DFT results

Task: estimate the r2SCAN result for ZrAg3NaTe4 (space group No. 215).
Answer: volume 33 Å³ per atom

Q: What does PBEsol give for TaTi5C3N3 (space group P4mm)?
A: The volume is 10 Å³ per atom.

Task: estimate the HSE06 result for MgCaSrTe3 (space group No. 15).
Answer: volume 32 Å³ per atom

Task: estimate the r2SCAN result for GaY5 (space group No. 123).
Answer: volume 30 Å³ per atom